Simulation summary

* pristine (100) surface of TiN, inhibitor layer of phenylphosphonic acid (bound by PhPO3H2 → PC6H6O3* + ½ H2), surface cell area 1.78 nm²: r2SCAN+rVV10 (remark: this method missed its lab check on layers' densities and losses; its electronic state is in doubt) reaction energy per added molecule (from 0 to 0.6 per nm²) -3.61 eV
* clean Ru(0001) surface, inhibitor layer of pinacolborane (bound by HBpin → BC6H12O2* + ½ H2), surface cell area 1.57 nm²: r2SCAN+rVV10 (remark: this method missed its lab check on layers' densities and losses) reaction energy per added molecule (from 0 to 0.6 per nm²) -1.46 eV
* amorphous HfO2 with 6.7 OH/nm², inhibitor layer of CF3C2H4SH (bound by CF3C2H4SH + OH* → C3H4SF3* + H2O), surface cell area 1.19 nm²: r2SCAN+rVV10 (remark: this method missed its lab check on layers' densities and losses; one patch of a glass that a learned potential made) reaction energy per added molecule (from 0 to 0.8 per nm²) -0.22 eV
* Si0.5Ge0.5(100) surface with each dimer's Si bearing OH and its Ge bearing H, on alternate sides of the dimer row, inhibitor layer of butanethiol (bound by BuSH → C4H9S* + H*, opening a bond of the surface), surface cell area 1.22 nm²: ωB97M-V//r2SCAN+rVV10 (remark: r2SCAN+rVV10 missed its lab check on layers' densities and losses; this layer may not form) reaction energy per added molecule (from 0 to 0.8 per nm²) -1.07 eV
* clean Cu(111) surface, inhibitor layer of isopropanol (bound by iPrOH → C3H7O* + ½ H2), surface cell area 1.48 nm²: RPBE//r2SCAN+rVV10 (remark: r2SCAN+rVV10 missed its lab check on layers' densities and losses) reaction energy per added molecule (from 0 to 0.7 per nm²) 0.59 eV
* a-MoO3 with 4.1 OH/nm² (Mo native oxide model), inhibitor layer of bis(dimethylamino)dimethylsilane (bound by SiMe2(NMe2)2 + H* → SiC4H12N* + C2H7N), surface cell area 1.46 nm²: optB88-vdW//r2SCAN+rVV10 (remark: r2SCAN+rVV10 missed its lab check on layers' densities and losses; one patch of a glass that a learned potential made; this layer may not form) reaction energy per added molecule (from 0 to 0.7 per nm²) -1.52 eV
* bare cubic TaN(100), distorted, inhibitor layer of butylphosphonic acid (bound by BuPO3H2 → PC4H10O3* + ½ H2), 1.54 nm² cell: RPBE//r2SCAN+rVV10 (remark: r2SCAN+rVV10 missed its lab check on layers' densities and losses; its electronic state is in doubt; r2SCAN+rVV10's magnetism here may be an artefact) reaction energy per added molecule (from 0 to 0.6 per nm²) -1.93 eV
* clean W(110) surface, inhibitor layer of benzenethiol (bound by PhSH → C6H5S* + ½ H2), surface cell area 1.48 nm²: optB88-vdW//r2SCAN+rVV10 (remark: r2SCAN+rVV10 missed its lab check on layers' densities and losses) reaction energy per added molecule (from 0 to 0.7 per nm²) -3.98 eV
* amorphous Al2O3 with 7.2 OH/nm², inhibitor layer of (3-aminopropyl)triethoxysilane (bound by APTES + H* → SiC7H18NO2* + C2H6O), surface cell area 1.11 nm²: r2SCAN+rVV10 (remark: this method missed its lab check on layers' densities and losses; one more molecule would fit; one patch of a glass that a learned potential made; the slab has a lower form) reaction energy per added molecule (from 0 to 0.9 per nm²) -2.16 eV